| Compound | Case | Theory | Remark | Result |
|---|---|---|---|---|
| AlN(0001) with θ(NH2) = 0.75 and θ(NH3) = 0.25 per top-layer Al atom | reaction Ru(PhEt)(Et-chd) → Ru(PhEt)* + Et-chd (Ru(PhEt)(Et-chd) = (1-ethyl-1,4-cyclohexadiene)(ethylbenzene)ruthenium), slab cell with a surface area of 1.00 nm² | optB88-vdW//r2SCAN+rVV10 | r2SCAN+rVV10 missed its lab check on barriers; a lower path may exist; from a constrained structure, not a true saddle; the polar slab has an unscreened field | ETS relative to the separated reactants 0.95 eV |
| a-SiO2 with an OH site density of 4.1 sites/nm² | reaction [C4H7O2]* + MoO2Cl2 → Cl* + [C4H7O2]MoO2Cl at a full inhibitor layer of butanoic acid (bound by nPrCOOH + OH* → C4H7O2* + H2O; 3.4 per nm²), less one molecule per cell,, slab cell with a surface area of 1.45 nm² | rev-vdW-DF2//r2SCAN+rVV10 | not checked against measurements; from a constrained structure, not a true saddle; one patch of a glass that a learned potential made; the slab has a lower form | ETS relative to the separated reactants 0.82 eV; transition-state energy relative to the adsorbed state 1.46 eV |
| a-HfO2 with an OH site density of 6.7 sites/nm² | reaction O-[C6H15Si]* + HfCp(NMe2)3 → O-Hf(C5H5)(NMe2)2* + [C6H15Si]NMe2 (HfCp(NMe2)3 = (cyclopentadienyl)tris(dimethylamido)hafnium) at a full inhibitor layer of butyl(dimethylamino)dimethylsilane (bound by SiMe2(nBu)(NMe2) + H* → SiC6H15* + C2H7N; 2.5 per nm²), slab cell with a surface area of 1.19 nm² | optB88-vdW//r2SCAN+rVV10 | not checked against measurements; from a constrained structure, not a true saddle; one patch of a glass that a learned potential made | ETS relative to the separated reactants 3.42 eV; transition-state energy relative to the adsorbed state 4.48 eV |
| amorphous Si3N4, surface groups: 4.3 NH2/nm² + 4.3 NH/nm² | reaction N-H* + Ru(EtCp)(dmpd) → N-Ru(EtCp)* + Hdmpd (Ru(EtCp)(dmpd) = (2,4-dimethylpentadienyl)(ethylcyclopentadienyl)ruthenium) at a full inhibitor layer of acetic acid (bound by AcOH + NH2* → C2H3O2* + NH3; 4.3 per nm²), less one molecule per cell,, slab cell with a surface area of 1.16 nm² | ωB97M-V//r2SCAN+rVV10 | not checked against measurements; from a constrained structure, not a true saddle; its edge-sharing tetrahedra may be unusually reactive; one patch of a glass that a learned potential made; the slab has a lower form | ETS relative to the separated reactants 1.98 eV; transition-state energy relative to the adsorbed state 3.14 eV; change in transition-state energy due to the inhibitor (inhibited − uninhibited, most favorable site on each) 1.49 eV |